DFT results

* ReO3-type WO3, under 5 GPa pressure: MN12-SX (remark: doubtful) hole mass (harmonic mean over directions) 1.585 m_e
* MgZn5S4Se2 in P3m1: AK13 hole mass (harmonic mean over directions) 0.609 m_e